formula & space group & system & method & remark & classical migration barrier in the [001] direction (no zero-point correction) [eV] & diffusion barrier along [001] with r2SCAN zero-point correction [eV] \\
\hline
TaSi2 & P6222 & P migration by the interstitial mechanism, on the way P takes a site of Si and pushes that atom out & PBEsol on rescaled r2SCAN geometries & not checked against measurements & 0.66 & 0.63 \\